Compound, Case, Functional, Remark, Result
amorphous SiO2 with 4.1 Si-CH3 per nm², "band of the rock of CH3 bonded to Si (mixed with the motion of the slab's own bonds; the higher in wavenumber of 2 such; 10 modes per cell), 1.5 nm² cell", rev-vdW-DF2, "such values missed their lab check in r2SCAN+rVV10; one small patch, and a learned potential made the glass; less sure, as it couples to atoms that were held", intensity-weighted ⟨ν̃_harm⟩ 799 cm^-1
diamond (C), "complex formed by S on a lattice site and H in an interstitial position, charge -1, Cs symmetry, local vibrational mode: the 3rd highest of 3, a bend or wag of H across its bond to S", RPBE at r2SCAN's lattice, -, harm. freq. 1691 cm^-1
clean Ge(001)-2×1, "band of the Ge-H stretch of GeH bonded to three Ge (one mode per cell) at the reacting site after the step PH3(g) → PH2* + H* (at the two atoms of one dimer (bare Ge and bare Ge)), 2.6 nm² cell", rev-vdW-DF2, the product may have lower forms, harm. freq. 1955 cm^-1
Al1 N1, "complex formed by an Y dopant on an Al site and a N interstitial, charge +2, C1 symmetry, local vibrational mode: the only one, mainly a stretch of N-N", HSE06 at r2SCAN's lattice, -, harm. freq. 1893 cm^-1
clean Rh(111), "band of the antisymmetric N-C stretch of CH3 bonded to N (mixed with the rock of CH3 bonded to N; the lower in wavenumber of 2 such; one mode per cell) at the reacting site before the step NMe2* + H* → HNMe2 (earlier: HNMe2 dissociates at a bond to H), 1.0 nm² cell", r2SCAN+rVV10, such values missed their lab check in r2SCAN+rVV10, harm. freq. 1019 cm^-1; harmonic vibrational frequency upon H-to-D isotopic substitution 798 cm^-1
β-Si3N4(0001) with 6.0 NH2/nm² and 6.0 NH/nm², "band of the N-H stretch of hydrogen-bonded NH2 bonded to Si (the lower in wavenumber of 2 such; one mode per cell) at the reacting site before the step N-H* + N-Hf(NH2)3* → (N)2Hf(NH2)2* + NH3 (earlier: HfCl4 binds at N-H and loses Cl as HCl, then NH3 replaces the grafted group's Cl with NH2, releasing HCl (three times)), 1.5 nm² cell", rev-vdW-DF2, such values missed their lab check in r2SCAN+rVV10, harm. freq. 3114 cm^-1
clean Ru(0001), "band of the antisymmetric C-H stretch of CH3 bonded to N (the 3rd highest in wavenumber of 3 such; one mode per cell) at the reacting site after the step Ta(NMe2)5 → Ta(NMe2)4* + NMe2*, 1.0 nm² cell", PBEsol, such values missed their lab check in r2SCAN+rVV10; another conformer than in r2SCAN+rVV10; the product may have lower forms, harm. freq. 2856 cm^-1
clean Si(001)-2×1, "band of the Si-As stretch of AsH2 bonded to Si (mixed with the motion of the slab's own bonds; one mode per cell) at the reacting site after the step AsH3(g) → AsH2* + H* (at the two atoms of one dimer (bare Si and bare Sn)), 2.4 nm² cell", rev-vdW-DF2, "the product may have lower forms; less sure, as it couples to atoms that were held", harm. freq. 381 cm^-1